Simulation summary

Within HSE06 hybrid DFT, SrSiO$_{3}$ (P-1) is found to have an enthalpy of formation of -3.11 eV/atom. When SrSiO3 (hexagonal) is measured, the formation enthalpy is -1646 kJ/mol. Zr$_{2}$Se$_{3}$S$_{3}$ (Pm) was studied in r2SCAN+D4, where its enthalpy of formation equals -1.36 eV/atom. Within r2SCAN+U, SrW4O12 (Im-3m) is found to have an enthalpy of formation of -2.37 eV/atom. Within r2SCAN+U, CeCrF$_{6}$ (P312) is found to have an enthalpy of formation of -3.67 eV/atom.